crystal; case; method; remark; result
dicobalt hexacarbonyl tert-butylacetylene adsorbed on bare amorphous InGaZnO4; coverage 0.86 per nm², intact; HSE06-D3//r2SCAN+rVV10; "not checked against measurements; one small patch, and a learned potential made the glass"; Ead (negative values indicate attraction to the surface) -1.47 eV
incoming Zn atom adsorbed on Mo(110) with 14.3 Zn per nm² already on the surface; in-plane cell area 1.12 nm²; rev-vdW-DF2; this method missed its lab check on clean surfaces; "adsorption energy, with more negative values meaning stronger binding -0.68 eV; shift in adsorption energy vs. the clean surface (positive if weaker) 0.80 eV"
CH3 adsorbed on Si-terminated NbSi2(10-12); -; RPBE//rev-vdW-DF2; the same calculation in rev-vdW-DF2 missed its lab check; "adsorption energy, with more negative values meaning stronger binding -2.03 eV; formation energy ΔEf with respect to gaseous CH4 and H2 0.34 eV"
Cr(CO)6 adsorbed on α-cristobalite SiO2(101) with 2.4 OSiMe3 and 2.4 OH per nm²; coverage 0.61 per nm², intact; ωB97M-V//r2SCAN+rVV10; "not checked against measurements; one of several forms of this termination"; Ead (negative values indicate attraction to the surface) -0.50 eV
SiH2(NEt2)2 adsorbed on bare NiSi(010), in the setting Pnma, whose b is the shortest axis; adsorbed as the whole molecule, 0.44 per square nanometre; rev-vdW-DF2; "not checked against measurements; the thin slab distorts; the surface is metastable, as it has a lower form"; Ead (negative values indicate attraction to the surface) -2.26 eV
fluorinated wz-ZnO(10-10) (11.9 F/nm²) with adsorbed TaCl5; adsorbed as the whole molecule, 0.75 per square nanometre; r2SCAN+rVV10; "not checked against measurements; the surface is metastable, as it has a lower form; at best metastable, as a reacted form is lower in r2SCAN+rVV10; a bond of the surface opens"; Ead (negative values indicate attraction to the surface) -1.67 eV
Al(CH3O)Cl2 adsorbed on Al-terminated Al3Ta(110); -; r2SCAN+rVV10//rev-vdW-DF2; the same calculation in rev-vdW-DF2 missed its lab check; "adsorption energy, with more negative values meaning stronger binding -3.02 eV; formation energy with Al(s), CH4(g), H2O(g), HCl(g) and H2(g) as reference species -4.63 eV"
H2O on a suspended single layer of MoS2; adsorbed as the whole molecule, 0.72 per square nanometre; r2SCAN+rVV10; not checked against measurements; Ead (negative values indicate attraction to the surface) -0.14 eV
hexafluorobutadiene adsorbed on Ge(100)-(2×1), with one H on each dimer atom; coverage 0.78 per nm², intact; RPBE-D3//r2SCAN+rVV10; "not checked against measurements; at best metastable, as a reacted form is lower in r2SCAN+rVV10"; Ead (negative values indicate attraction to the surface) -0.21 eV
Ta(NMe2)5 adsorbed on bare C54-TiSi2(001); coverage 0.64 per nm², intact; optB88-vdW; "not checked against measurements; the thin slab distorts; the surface is metastable, as it has a lower form; at best metastable, as a reacted form is lower in r2SCAN+rVV10"; Ead (negative values indicate attraction to the surface) -1.64 eV
Zr(NMe2)4 adsorbed on TiN(111), with a full layer of NH in the places of the next N; adsorbed as the whole molecule, 0.68 per square nanometre; rev-vdW-DF2; "not checked against measurements; an idealized termination"; Ead (negative values indicate attraction to the surface) -0.75 eV
NF3 bound to hydroxylated monoclinic ZrO2(-111), areal density of bridging OH 4.5/nm²; adsorbed as the whole molecule, 0.75 per square nanometre; RPBE-D3//r2SCAN+rVV10; "not checked against measurements; at best metastable, as a reacted form is lower in r2SCAN+rVV10"; Ead (negative values indicate attraction to the surface) -0.19 eV
iPrOH adsorbed on β-Si3N4(0001) with 6.0 OH and 6.0 NH per nm²; adsorbed as the whole molecule, 0.67 per square nanometre; RPBE-D3//r2SCAN+rVV10; "not checked against measurements; the surface is metastable, as it has a lower form"; Ead (negative values indicate attraction to the surface) -0.71 eV
CH3C(CH2)OH on Ru(10-11); -; optB88-vdW//rev-vdW-DF2; the same calculation in rev-vdW-DF2 missed its lab check; "adsorption energy, with more negative values meaning stronger binding -1.66 eV; formation energy (gas-phase references: CH4, H2O, H2) 1.65 eV"
GaCl3 on H-terminated Si0.5Ge0.5(100)-(2×1), with one H per dimer atom; adsorbed as the whole molecule, 0.82 per square nanometre; ωB97M-V//r2SCAN+rVV10; "not checked against measurements; one random arrangement of the alloy; counts from the monomer, though the vapour can be largely dimers; at best metastable, as a reacted form is lower in r2SCAN+rVV10"; Ead (negative values indicate attraction to the surface) -0.77 eV
ZrCp(NMe2)3 adsorbed on bare CoSi2(111), ending in a Si-Co-Si trilayer; adsorbed as the whole molecule, 0.91 per square nanometre; rev-vdW-DF2; not checked against measurements; Ead (negative values indicate attraction to the surface) -2.25 eV